HSE06+rVV10 on r²SCAN+rVV10 geometries predicts that single V atom on bicrystalline freestanding monolayer h-BN, 21.8° tilt boundary, 5-7 ring structure with N-N bonds (remark: the same calculation in r2SCAN+rVV10 missed its lab check) has a binding energy at the most stable site, relative to the free atom (positive = bound) of 2.34 eV, a transition-state energy for penetration relative to the free atom of 0.38 eV, a relative energy of the deepest site (zero: adatom on pristine sheet) of -1.79 eV and an energy at the top of the pass-through path measured from the adatom state on the pristine monolayer of 0.93 eV.
r²SCAN ΔSCF on r²SCAN+rVV10 geometries gives a Cl atom (bonded to Si, and to Hf of the surface) of intact adsorbed Si2Cl6 on non-crystalline HfO2 carrying 6.7 OH per nm² of surface (coverage 0.84 per nm²) (remark: its lab check passed, but had no case like this; one small patch, and a learned potential made the glass; at best metastable, as a reacted form is lower) a Cl 2p3/2 binding energy (referenced to the vacuum level of the adsorbate-free surface, calibrated to one measured line) of 202.87 eV.
HSE06 on r²SCAN geometries predicts that a Ga atom (bonded to 5 O; 3.22 Å from the defect) at an O vacancy holding one H (charge +1; as H on metal; the missing O was bonded to 2 Ga and 1 Zn; nearest metals Ga at 1.7 Å, Zn at 2.0 Å, Ga at 2.5 Å, Ga at 2.8 Å and Ga at 3.2 Å) in amorphous Ga-Zn oxide (Ga:Zn = 5:1) (remark: such values missed their lab check; a learned potential made the glass) has a ⁷¹Ga quadrupolar coupling constant C_Q of 10.4 MHz.
RPBE//rev-vdW-DF2 gives WCl6(a) → WCl5(a) + Cl(a) on Si-terminated t-WSi2(112) predosed to a coverage of 18.5 W atoms/nm² (1.24 nm² cell) (remark: this method puts whole depositions too far uphill; an adsorbed state may be short-lived; it may split as it lands; the layer is metastable) a reaction energy at infinite separation of the adsorbed species of -4.19 eV.
PW6B95-D3(BJ)//ωB97X-D3(BJ) predicts that the Si(CH3)4···O pre-reaction complex for gas-phase abstraction leading to Si(CH2)(CH3)3 + OH (triplet) (remark: not checked against measurements) has a 298 K enthalpy referenced to the isolated reactants of -3.2 kJ/mol.
DD-RSH-CAM gives Re on Hf's site in 1T-HfS2 (P-3m1) a photoluminescence linewidth at 300 K for recombination of a valence-band hole with the defect in charge state -1 of 0.34 eV.
RPBE//rev-vdW-DF2 predicts that the splitting of surface-bound SiH3CH3 into adsorbed SiH2CH3 and one hydrogen adatom on the silicon-terminated (10-12) face of TaSi2 precovered with 17.7 tantalum atoms per square nanometer (1.53 nm² cell) (remark: it may split as it lands; the layer has a lower arrangement that the search missed; further bonds break past the saddle) has a forward activation barrier from the adsorbed reactant of 0.40 eV.
DD-PBE0 on HSE06 geometries predicts that a Ti atom occupying a Hf lattice site in tetragonal hafnium silicate (I41/amd, no. 141) (charge +1, spin 1/2, about C1 symmetry, nucleus: Ti with 7 O at 1.93 to 2.23 Å, part of the defect, 2.82 Å from the atom with the most spin) (remark: not checked against measurements) has an e²qQ/h of ⁴⁷Ti of 31.0 MHz.
r²SCAN+rVV10 predicts that the reaction CCTBA → CO* + C11H10Co2O5* (dissociative adsorption) on pristine W(110) surface (1.13 nm² cell) has a ΔE_ZPE of the product state, referenced to the separated reactants of -0.13 eV.
rev-vdW-DF2 gives the reaction MoO2Br2(g) + 3 SiCl4(g) + 8 H2(g) → MoSi2(s) + SiBr2(g) + 12 HCl(g) + 2 H2O(g) (remark: this method missed its lab check, putting depositions too far uphill) an electronic energy change of the reaction, ΔE of 8.07 eV, a reaction free energy ΔG(T = 200 °C, p_i = 1 bar for each gas) of 5.80 eV, a reaction free energy ΔG(T = 300 °C, p_i = 1 bar for each gas) of 5.25 eV and a reaction free energy ΔG(T = 400 °C, p_i = 1 bar for each gas) of 4.72 eV.
DFT (PBEsol) gives Sb at the Σ17 (530)[001] symmetric tilt grain boundary in bcc Mo (one solute atom per 0.87 nm²) (remark: only its sign in r2SCAN was checked against measurements) a Δ(2γ_int) per solute atom in the Rice-Wang model, solute at its most stable site on either fracture surface (negative = embrittling) of -2.48 eV.
r²SCAN molecular dynamics gives the recoil ejection of F from the surface of Si0.5Ge0.5(100)-(2×1), with one H on each dimer atom, then modified (added HF: 2.4 per nm²) (kick along the outward normal to the F atom, which has 1 F-Si bond to the surface and is outermost, 1.22 nm² cell at 0 K, one trajectory after a recoil of 5.374 eV, the departing fragment being the kicked atoms with any ligands that hung on them, less any that have broken away) (remark: may be off, as the trajectory didn't conserve energy well) a perpendicular kinetic energy of the ejecting fragment, t = 7.6 fs of 4.06 eV, a perpendicular kinetic energy of the ejecting fragment, t = 16.44 fs of 2.10 eV, a perpendicular kinetic energy of the ejecting fragment, t = 32.94 fs of 0.13 eV and a perpendicular kinetic energy of the ejecting fragment, t = 112.44 fs of 0.24 eV.
r²SCAN-D4/SMD//B3LYP-D4 gives the aqueous oxidation of the In-P bond of In(OH)2(H2O)-PH2 (a cluster model of InP) by Cl2 (3 further explicit waters, etchant at 1 mol/L, multistep oxidation) (remark: this method missed its lab check; no saddle was found, so a constrained structure stands in for it; includes the metal's uptake of water; the metal may hold too few waters) a relative Gibbs free energy of TS1 vs. separated reactants (P–Cl formation with Cl–Cl cleavage, 25 °C) of 1.6 kJ/mol.
RPBE + harmonic transition-state theory on rescaled r²SCAN geometries and vibrations gives He_i diffusion in orthorhombic zirconium disilicide (Cmcm, no. 63) (in the slowest direction, along [010]) (remark: not checked against measurements; most of the impurity would be trapped at vacancies, so a measured diffusivity would be lower; reaching this path from the most stable site may cost more) a log₁₀ D (D in m²/s) at 100 °C of -30.8, a log₁₀ D (D in m²/s) at 400 °C of -19.5, a log₁₀ D (D in m²/s) at 800 °C of -14.2, an Arrhenius activation energy E_a of diffusion at 400 °C of 1.88 eV and a log₁₀ of the diffusivity prefactor in m²/s at 400 °C of -5.4.
HISS predicts that a Zr atom occupying a Cd lattice site in cubic cadmium telluride (net spin 0 μB at charge +2 and 1 μB at charge +1) has a generalised configuration coordinate offset ΔQ between the +2 and +1 charge states of 3.23 amu^½ Å and a ΔR_max between charge states +2 and +1 of 0.08 angstrom.
r²SCAN+rVV10 gives Ca-Sn co-doped wurtzite GaN with 12.5% Ca and 12.5% Sn on the cation sites (stress-free, one quasi-random Ga36Ca6Sn6N48 cell, uniform polarization reversal through the layered hexagonal structure) (remark: not checked against measurements) a transition-state energy for polarization switching, relative to the initial polar state of 345.4 meV per formula unit, an energy offset of the reversed-polarization state from the starting state, without dopant migration of -3.1 meV per formula unit and a ½ΔP on switching, c-axis component of 122.4 μC cm⁻².
r2SCAN meta-GGA predicts that an O atom (bonded to 1 In and 2 Ga; 3.65 Å from the defect) at an O vacancy (charge +2; the missing O was bonded to 2 Ga and 2 Zn; nearest metals Ga at 2.1 Å, Zn at 2.2 Å, Zn at 2.3 Å, Ga at 2.4 Å and In at 3.4 Å) in a-InGaZnO4 model prepared by cooling at 3 K/ps (remark: not checked against measurements; a learned potential made the glass; without the cell's charged background, about 0.2 eV higher per unit of positive charge; with the core hole its sign may differ) has an initial-state O 1s core-level binding energy shift relative to the O average in the defect-free film of 0.30 eV and an initial-state O 1s core-level binding energy shift relative to the same atom in the defect-free structure of 0.00 eV.
rev-vdW-DF2 gives an ordered monolayer of the carboxylic acid C12H22O2 (R-COOH → RCOO* + ½ H2, R = undec-10-enyl) on clean aluminum (111) surface (3.63 molecules per nm², 1 per cell) (remark: this kind of calculation missed its lab check) a monolayer thickness d between the uppermost atoms of the uncoated substrate and of the molecules, neglecting H of 11.6 angstrom.
RPBE//rev-vdW-DF2 predicts that a CH3O adlayer on the Al/Cu-terminated (101) surface of θ-CuAl2 (1.41 nm² cell) (remark: not checked against measurements) has an adlayer energy of formation normalized per adsorbate, 0.7 adsorbates per nm², reference gases CH4, H2O and H2 of 0.44 eV and an adlayer energy of formation normalized per adsorbate, 7.1 adsorbates per nm², reference gases CH4, H2O and H2 of 0.63 eV.
PBEsol ΔSCF on r²SCAN geometries predicts that an O atom (bonded to 2 Hf at 2.10 to 2.25 Å and 2 W at 2.14 to 2.28 Å; 2.9 Å from the defect's centre; 1.7 Å into the amorphous HfO2 from the electrode's outer plane) at interstitial H (1.2 Å outside the electrode's outer plane) in a stack of amorphous HfO2 between W(110) electrodes with 6.2 more O per nm² (remark: atoms' shifts narrowly missed their lab check; one small model of the interface; the stack has a lower, rebuilt form; the oxide's binding energies are probably too high) has an O 1s core-electron binding energy (CEBE) from the Fermi level, with one-line calibration to experiment of 531.16 eV.
r2SCAN meta-GGA predicts that a P interstitial in cubic trimolybdenum silicide (Pm-3n, no. 223) (another low site, P next to 1 Si and 5 Mo, 1.42 Å from the nearest ideal Si site) (remark: not checked against measurements) has a site energy relative to the r2SCAN minimum, P surrounded by 1 Si and 3 Mo with displaced host Si, ZPE-uncorrected of 0.01 eV.
PBEsol on HSE06 geometries predicts that W at a substitutional site in cubic diamond (carbon) (charge +1, spin 1/2, about D2d symmetry, nucleus: C with 3 C at 1.50 to 1.52 Å and 1 W at 1.86 Å, 1.86 Å from the atom with the most spin, mean of 4 alike) has an A_iso(¹³C) of -10.8 MHz, a b(¹³C) (where A∥ = a + 2b) of -0.91 MHz and a Voronoi spin population of the atom of 0.025 electrons.
HSE06 hybrid DFT gives a Si vacancy near the interface of HfSiO4 on Si(001) (3.1 Å into the Si from interface 1, the upper (001) face of Si against HfSiO4, at a site bonded to 4 Si) (remark: one site in one model; one charge is only metastable; includes a wider rearrangement of the stack; the defect moves or rebonds away from this site; this method missed its lab check) a vertical CTL (-1 → 0) referenced to the Si VBM of 1.21 eV, a lattice relaxation energy following the vertical -1 → 0 transition of 0.15 eV and a mass-weighted structural difference between the equilibrium geometries in charge states 0 and -1 of 2.8 amu^½ Å.
HISS predicts that complex of one oxygen vacancy and 2 fluorine atoms near the a-La2O3/a-SiO2 interface (0.5 Å into the amorphous La2O3 from interface 1) (remark: one site in one model; not checked against measurements) has an energy of reaction for passivation, atoms referenced to F2 molecules, Fermi energy at midgap of a-La2O3 (negative = exothermic) of -10.71 eV and an energy change on passivating with 2 HF and liberating H2 (negative if exothermic), E_F at mid-gap of amorphous La2O3 of -4.63 eV.